Calculated properties

scheelite-type BaWO4, neutral vacant oxygen site
functional: r²SCAN
change in net magnetic moment per vacancy: 0.00 μ_B

monoclinic Ca1 Ga4 O7 (C2/c, no. 15), neutral vacant oxygen site
functional: HSE06
change in net magnetic moment per vacancy: 0.00 μ_B

KCuZnTiSe3S (Ama2), P on S's site
functional: the study of a defect in DD-RSH-CAM (with r²SCAN's lattice and size correction)
depth of the defect donor level below the conduction band edge (DD-RSH-CAM functional): 3.38 eV
defect acceptor level above the VBM (DD-RSH-CAM): 1.26 eV
distance of the deepest charge transition level from the closer band edge, calculated with DD-RSH-CAM: 1.26 eV

triclinic Fe2 O16 Rb2 Si5 Sn1 (P1, no. 1)
functional: r²SCAN+U
highest magnetic moment on any atom: 3.84 μ_B
saturation magnetic polarisation J_s: 0.00 T
energy advantage of parallel spin alignment over the best alternative arrangement: -4.7 meV per magnetic atom